DFT results

Ba₂ZnAs₂ (Ibam, no. 72) by an independent-particle absorption spectrum (r2SCAN+rVV10, shifted to HSE06's gap) (remark: by direct transitions alone, 0.23 eV above the indirect gap) → photon energy at which absorption reaches 1 per μm 1.40 eV
Ba₃CaMoO₇ (P2₁/m, no. 11) by r2SCAN with independent particles and HSE06's gap, where absorption reaches 1 per μm → photon energy at which absorption reaches 1 per μm 3.40 eV